Computed values

## moncheite (platinum ditelluride), (11-20) slab, 10.1 Å thick film
PBE results
electronic DOS in a window of about ±0.2 eV centered on the Fermi energy: 0.447 states/eV per atom

## hexagonal SnFe3 (0001) (No. 194), 6.4 Å thick film
PBE results
electronic DOS in a window of about ±0.2 eV centered on the Fermi energy: 0.616 states/eV per atom
electron spin polarization in an energy window around EF: -17.15 %
highest spin moment of any atom: 2.326 μB

## titanium monoaluminide (TiAl), (110) thin film, approx. thickness: 8 Å, orientation: {100} (parent cubic basis), substitution: Hg for outermost Al
PBE results
electronic DOS in a window of about ±0.2 eV centered on the Fermi energy: 1.161 states/eV per atom
electron spin polarization in an energy window around EF: 0.39 %
highest spin moment of any atom: 0.289 μB

## Hg2K, (110) thin film, roughly 9 angstroms thick
WC results
remark: doubtful
electronic DOS in a window of about ±0.2 eV centered on the Fermi energy: 0.374 states/eV per atom

## RuNi (R-3m), (10-10) surface, 5.2 Å film
PBE results
electronic DOS in a window of about ±0.2 eV centered on the Fermi energy: 1.871 states/eV per atom

## α-tin(II) oxide
r2SCAN+rVV10 results
electronic DOS in a window of about ±0.2 eV centered on the Fermi energy: 0.026 states/eV per atom

## orthorhombic CoMoSi (100) (No. 62), 9.1 Å thick film
PBE results
electronic DOS in a window of about ±0.2 eV centered on the Fermi energy: 1.041 states/eV per atom

## orthorhombic Zr3CN2 (No. 71)
PBEsol results
electronic DOS in a window of about ±0.2 eV centered on the Fermi energy: 0.293 states/eV per atom

## orthorhombic Nb2AsP (010) (No. 44), 5.1 Å thick film
PBE results
electronic DOS in a window of about ±0.2 eV centered on the Fermi energy: 0.942 states/eV per atom

## hexagonal hafnium(III) nitride (HfN) (No. 194), (10-10) slab, 13.6 Å thick film
r2SCAN results
electronic DOS in a window of about ±0.2 eV centered on the Fermi energy: 0.312 states/eV per atom

## rhombohedral Ag3Au (11-20) (No. 166), 8.6 Å thick film
PBEsol results
remark: doubtful
electronic DOS in a window of about ±0.2 eV centered on the Fermi energy: 0.265 states/eV per atom

## Ca, (110) film, about 10 Å thick
PBEsol results
electronic DOS in a window of about ±0.2 eV centered on the Fermi energy: 1.372 states/eV per atom

## cuprostibite (dicopper antimonide), (001) slab, 6.2 Å thick film
WC results
remark: doubtful
electronic DOS in a window of about ±0.2 eV centered on the Fermi energy: 0.352 states/eV per atom

## RhNiAl2 (P4/mmm), (110) surface, 6.2 Å film
r2SCAN results
electronic DOS in a window of about ±0.2 eV centered on the Fermi energy: 0.454 states/eV per atom

## orthorhombic titanium monosilicide (TiSi) (No. 65), (010) slab, 14.6 Å thick film
PBE results
electronic DOS in a window of about ±0.2 eV centered on the Fermi energy: 0.688 states/eV per atom

## tetragonal rutile vanadium(IV) oxide (100), 6.9 Å thick film
PBE results
electronic DOS in a window of about ±0.2 eV centered on the Fermi energy: 0.412 states/eV per atom
electron spin polarization in an energy window around EF: 95.69 %
highest spin moment of any atom: 1.486 μB